hexagonal lanthanum oxide (space group P3̄m1), complex formed by substitutional Ge on the La site and substitutional Ge on the La site, charge -1, spin 1/2, about C1 symmetry, nucleus: La with 7 O at 2.33 to 2.88 Å, 3.81 Å from the atom with the most spin
functional: r2SCAN on HSE06 geometries
remark: this charge is never the stable one; the isotropic part lacks core polarization
¹³⁹La Fermi contact hyperfine coupling: 49.9 MHz
anisotropic ¹³⁹La hyperfine coupling constant b (A∥ = a + 2b): 2.96 MHz